## NbMnAu2 in P4/mmm, point defect B_i^0, 32-atom host supercell, chemical potentials taken from the elemental phases
PBEsol results
formation energy E_f: 0.98 eV

## (0001)-oriented Zr2CuZn6 surface in P-3m1, 11.0 Å thick
HSE06 results
theoretical VBM–CBM gap: 0.00 eV

## Cu3NbS3Se in R3m, point defect Mg_Cu, 1 out of 12
r2SCAN+rVV10 results
remark: doubtful: it includes the strain energy of another functional's geometry
substitution energy E_sub: -0.21 eV

## LiNbO3-type ZnSnO3 in R3c, Nb substituting for Sn, 12.5% Nb
HSE06 results
theoretical energy of the lowest unoccupied state relative to the highest occupied state: 0.000 eV

## MgCdIr2Rh2Al2 in P-4m2
PBEsol results
volume: 14.3 Å3/atom

## (10-10)-oriented SrThCl6 surface in R-3, 5.9 Å thick
SOGGA results
E_vac − E_CBM: 3.22 eV

## Hf2SnS5Se, point defect Zr_Hf (next to 6 S) in a sheet, 1 out of 6
PBEsol results
E_vac − E_VBM: 6.23 eV

## TiMo2CrN4 in Cm
HSE06 results
largest atomic spin magnetic moment: 2.455 μB

## TaNbWSi6 in Fmm2
PBEsol results
density of states within about 0.4 eV of the Fermi energy: 0.257 states/eV per atom

## Nb4ZnSnC2 in P-6m2, point defect Sn_Nb^0 (site 1 of 2), 32-atom host supercell, chemical potentials taken from the elemental phases
PBEsol results
formation energy E_f: 4.40 eV

## (10-10)-oriented potassium azide surface in R-3m, 10.7 Å thick
PBEsol+D3(BJ) results
E_vac − E_CBM: 1.86 eV

## altaite (lead telluride), point defect Ti_Pb, 1 out of 16
PBEsol results
substitution energy E_sub: 0.69 eV

## Ba2Au4AgGa3 in P-4m2
PBEsol results
density of states within about 0.4 eV of the Fermi energy: 0.485 states/eV per atom

## (10-11)-oriented LiSnAs surface in R-3m, 14.4 Å thick
r2SCAN results
E_vac − E_CBM: 3.25 eV

## Ba2SrIn2As4 in P-1, point defect V_As^0 (3-fold site), 36-atom host supercell, chemical potentials taken from the elemental phases
r2SCAN+SOC results
remark: doubtful: it includes the strain energy of another functional's geometry
formation energy E_f: 2.21 eV

## Ti2MnIr2CoAl2 in P-4m2, point defect Co_Mn^0, 32-atom supercell
r2SCAN results
remark: doubtful
density of states within about 0.4 eV of the Fermi energy: 0.268 states/eV per atom
degree of spin polarisation around E_F: 67.70 %
net spin magnetization integrated over the cell: 8 μB
largest atomic spin magnetic moment: 3.722 μB

## NaBa3Nb2O9 in P-3m1
r2SCAN results
density of states within about 0.4 eV of the Fermi energy: 0.660 states/eV per atom

## Ru4Zn2GaGe in P4/mmm, neutral Ga vacancy, 32-atom cell
r2SCAN results
average outward displacement of the defect's nearest neighbors: -0.065 Å
largest host-atom relaxation distance: 0.066 Å

## ordered GeSe0.5Te0.5 in Pmc21, two-dimensional (2D) nanosheet, 2L
LDA results
remark: doubtful: the cells may differ in a second way, such as a distortion that only some of them made, so their differences needn't come from the stated change
E_vac − E_CBM: 3.81 eV

## Y5Rh2Au in Fmmm, neutral Rh vacancy, 32-atom cell
LDA results
density of states within about 0.4 eV of the Fermi energy: 1.008 states/eV per atom

## monoclinic nickel tungstate, point defect H_O (next to 1 Ni and 2 W), doped with 6.25% hydrogen
TM results
remark: not the ground state
net spin magnetization integrated over the cell: 7 μB
largest atomic spin magnetic moment: 1.552 μB

## (11-20)-oriented EuCdPb surface in P63mc, 7.5 Å thick
PBEsol results
density of states within about 0.2 eV of the Fermi energy: 1.687 states/eV per atom
degree of spin polarisation around E_F: 76.98 %
largest atomic spin magnetic moment: 6.934 μB

## Fe4PtPd3 in Cmmm, neutral Pd vacancy (site 1 of 3), 32-atom cell
r2SCAN results
density of states within about 0.4 eV of the Fermi energy: 0.660 states/eV per atom
degree of spin polarisation around E_F: -61.39 %
net spin magnetization integrated over the cell: 56.11 μB
largest atomic spin magnetic moment: 3.303 μB

## W2CoPt in I4/mmm, point defect Co_W^0, 36-atom supercell
r2SCAN results
average outward displacement of the defect's nearest neighbors: -0.022 Å
largest host-atom relaxation distance: 0.044 Å